According to SCAN0, Be3MgTe4 (No. 215) has a calculated electronic band gap of 3.60 eV.
According to RS-DDH, monoclinic HfO2 (P21/c) (at 4 GPa) has a calculated electronic band gap of 6.20 eV. Experiment gives HfO2 (monoclinic, P21/c) at ambient pressure a band gap of 5.7 eV.